With transition-state theory on RPBE with r²SCAN+rVV10's prefactor, we obtain for a single Cu adatom at an A-type step on Cu(111) with Ge in every other edge site (remark: the same calculation in r2SCAN+rVV10 missed its lab check on barriers; the added element's arrangement is assumed; the prefactor is assumed, and may be tenfold off) a rate per path of descending the step by exchange (25 °C) of 9.1e+09 s⁻¹, a rate per path of descending the step by exchange (100 °C) of 2.7e+10 s⁻¹ and a rate per path of descending the step by exchange (250 °C) of 9.3e+10 s⁻¹.